Computed values

Pb2SeTe [R-3m], (11-20) surface, 6.7 Å film by GGA-PBEsol → work function 4.5 eV
orthorhombic CoFeB₂ [Amm2], (010) surface plane, 5.7 Å film by GGA-PBE → work function 4.7 eV